First-principles data

Al at the Σ13 (320)[001] symmetric tilt grain boundary in fcc Cu, preferred segregation site, areal solute density 1/0.69 nm⁻² by r²SCAN => shortest Al-Cu distance from the solute 2.66 Å, Bader charge of the Al solute 1.37 e, Voronoi volume of the Al solute 13.6 Å³